Computed values

When regular Ge-Ge bonding site near the interface of Ge(001) with GeO2 (1.1 Å from interface 1 on the Ge side) is calculated with HISS (remark: one site in one model; shallow levels aren't counted), the stable charge across the gap of Ge is 0.00 e.

When oxygen vacancy near the HfO2/Ge(001) interface (depth 3.4 Å in a-HfO2 from interface 1, top Ge(001) face/HfO2, site bound to 3 Hf) is calculated with DFT (r2SCAN) (remark: one site in one model; shallow levels aren't counted; a lower structure may be missing), the stable charge across the gap of Ge is 2 e.

When interstitial H near the interface of pseudomorphic Ge on Si(001) (0.0 Å into the Si from interface 1, bonded to 1 Ge + 1 Si at charge +1, bonded to 1 Si at charge -1) is calculated with TASK (remark: one site in one model; shallow levels aren't counted), the stable charge across the gap of Ge is -1 e.